First-principles data

α-cristobalite SiO2(101) with 2.4 OSiMe3 and 2.4 OH per nm², O atom (in C4H8O; bonded to C, and to Si of the surface) of reacted butanal (turned into C5H11O (with CH3 from the slab, on Si)), coverage 0.61 per nm²
functional: HSE06 ΔSCF on r2SCAN+rVV10 geometries
remark: its lab check passed, but had no case like this; one of several forms of this termination; other products may be lower
O 1s XPS binding energy referred to the vacuum level of the surface before adsorption and calibrated to a single measured peak: 536.45 eV
O 1s binding energy shift relative to the substrate peak: -0.78 eV